Compound & Case & Method & Remark & ΔBE(I 3d5/2) vs. I bonded to Si in SiH$_{2}$I$_{2}$(g) [eV] \\
\hline
bare InP(110) surface & I atom (in H2ISi; bonded to Si, and to In of the surface) of reacted SiH2I2 (split into H2ISi (on In and P) and I (on In)), θ = 0.68 nm⁻² & HSE06 ΔSCF on r²SCAN+rVV10 geometries & not checked against measurements; other products may be lower & -1.18 \\